- FeCoPt5Ni3 (Cm, monoclinic): PET-OMat-S (machine-learned potential) formation energy from the elements -0.15 eV/atom
- TiTaFeCo (F-43m, cubic): DFT (PBEsol) formation energy from the elements -0.29 eV/atom
- YbIn3 (Pm-3m): DFT (PBEsol) formation energy from the elements -0.42 eV/atom
- Pb4Sn4Se2Te5S (C2/m, monoclinic): HSE06 hybrid DFT formation energy from the elements -0.39 eV/atom